r²SCAN+rVV10 run on Al(111) slab, initially bare, with S surface coverage of 7.3 atoms per square nanometre, 0.83 nm² cell (remark: a rebuilt layer, which a real surface needn't reach; from a provisional projection) finished: mean ICOHP per S–Al bond, added S with 3 Al neighbours = -4.65 eV, ICOBI bond index of the S–Al bonds, averaged over added S with Al coordination number 3 = 0.66